First-principles data

Within PBE+D3(BJ), a sheet of LaYGeI2 in R3m (3 layers) (remark: doubtful) is found to have a vacuum work function of 4.78 eV. Within EAM (force field), CoPd3Ni2 in C2/m is found to have a bulk modulus B_0 of 167 GPa.